Calculated properties

Calculations on the (010) surface of In5AsSb4 (Cm) (4.6 Å film) with hybrid DFT (HSE06) yield an ionization potential of 5.22 eV.